At the GGA-PBEsol level, SnHg3S4 (Pmm2) shows an electron effective mass of 0.35 electron masses.
According to r2SCAN meta-GGA, MgCN2 (R-3m) (-1% biaxial strain in the (11-20) plane) (remark: doubtful) has an electron effective mass of 0.95 electron masses.
According to HSEsol+SOC, CaSiCl6 (Fm-3m) has an electron effective mass of 0.44 electron masses.
According to PBEsol+D3(BJ), C18H14O2S2 (P-1) (at 4 GPa) (remark: doubtful) has an electron effective mass of 0.92 electron masses.
According to GGA-PBEsol, Zn5S3Se2 (R3m) (uniaxially strained by -1.5% along [0001]) has an electron effective mass of 0.14 electron masses.
At the vdW-DF3-opt1 level, CI2Se4 (Pna21) (P = 6 GPa) shows an electron effective mass of 0.32 electron masses.
According to GGA-PBEsol, Cu2SiSeS2 (Cc) has an electron effective mass of 0.16 electron masses.
At the optB88-vdW level, Ba2AlO3Br (P4/nmm) shows an electron effective mass of 0.50 electron masses.
According to HSE06+D3(BJ), C6H2F4O2 (P21/c) ((010) biaxial strain, ε = +2%) has an electron effective mass of 0.61 electron masses.
According to HSE06 hybrid DFT, CsNaOsO4 (I-4) has an electron effective mass of 4.39 electron masses.
At the GGA-PBEsol level, InAlSb2 (P-4m2) (at 2 GPa) (remark: doubtful) shows an electron effective mass of 0.13 electron masses.
At the rVV10 level, C24H12Cl6 (P-1) shows an electron effective mass of 2.11 electron masses.
According to rVV10, α-oxygen ((100) biaxial strain, ε = -4.5%) has an electron effective mass of 2.10 electron masses.
At the GGA-PBEsol level, Mg2C (Fm-3m) (-2.25% biaxial strain in the (001) plane) shows an electron effective mass of 0.26 electron masses.
According to AM05, MgCd2SSe2 (Cmc21) has an electron effective mass of 0.15 electron masses.
At the v2-sregTM level, SOI2 (P21/m) (on the lattice of SOBr2) shows an electron effective mass of 1.30 electron masses.
At the MS2 level, Sr2Y2O5 (P4/mmm) shows an electron effective mass of 0.39 electron masses.
At the r²SCAN+rVV10 level, carbon dioxide phase I (uniaxially strained by +1.5% along [110]) shows an electron effective mass of 0.71 electron masses.
According to LAK, CuBC4N4 (copper(I) tetracyanoborate) (P-43m) has an electron effective mass of 2.43 electron masses.
At the DFT-LDA level, Rb2MnF4 (Fmmm) shows an electron effective mass of 0.47 electron masses.
According to r2SCAN meta-GGA, C2N4O4Se3 (C2/c) has an electron effective mass of 2.51 electron masses.
According to r²SCAN+D3(BJ), cyclohexasulfur (sulphur) ((0001) biaxial strain, ε = +0.75%) has an electron effective mass of 0.97 electron masses.
At the DFT-LDA level, C12H4Cl4S4 (P21/c) (P = 4 GPa) (remark: doubtful) shows an electron effective mass of 6.06 electron masses.
At the r²SCAN+D3(BJ) level, Mg2CdI6 (C2/m) shows an electron effective mass of 0.77 electron masses.
According to rev-vdW-DF2, ScBi3Sb2Te9 (P3m1) has an electron effective mass of 0.20 electron masses.
At the GGA-PBEsol level, La2YAlO6 (I4/m) shows an electron effective mass of 0.78 electron masses.
According to GGA-PBEsol, Ag2YGaGeO6 (C2) has an electron effective mass of 0.48 electron masses.
According to GAM, CsMg3ZnPAs2 (Pmm2) (-1.5% biaxial (010) strain at constant perpendicular cell length) has an electron effective mass of 0.23 electron masses.
According to HLE17, ZnSnGeO5 (C2/c) has an electron effective mass of 0.31 electron masses.
At the GFN1-xTB (tight binding) level, Si (silicon) (C2/m) ((010) biaxial strain, ε = +1.2%) shows an electron effective mass of 0.47 electron masses. Measurements on unstrained Si (phase not stated) find an electron mass of 0.19 m_e (lowest value of the anisotropic mass).
According to HSE06+D3(BJ), C7H13ClN2O5 (P21/c) (strained +2.4% in shear between [001] and [010]) has an electron effective mass of 3.71 electron masses.
At the r2SCAN meta-GGA level, AlB4N5 (I-4) (uniaxially strained by +1.5% along [001]) shows an electron effective mass of 0.41 electron masses.